First-principles data

Crystal & Case & Functional & Remark & Result \\
\hline
the aqueous equilibrium [Ga(C2O4)2(H2O)2]⁻ + C2O4²⁻ ⇌ [Ga(C2O4)3]³⁻ + 2 H2O & ligand, in any protonation state: oxalate & ωB97M-V/SMD//B3LYP-D4 with 12 explicit outer waters & this method missed its lab check; the method's mean absolute error on like measurements is 2.5 log units & log K for binding at 25 °C 4.7; standard-state reaction Gibbs free energy (25 °C) -26.9 kJ mol⁻¹ \\
aqueous reaction [Pb(H2O)6]2+ + C10H12N2O84- ⇄ [Pb(C10H12N2O8)]2- + 6 H2O & ligand, in any protonation state: ethylenediaminetetraacetate & PBE0-D3(BJ)/SMD//B3LYP-D4 with 12 explicit outer waters & the same calculation in ωB97M-V/SMD missed its lab check; the method's mean absolute error on like measurements is 3.3 log units & log K for binding at 25 °C 30.2 \\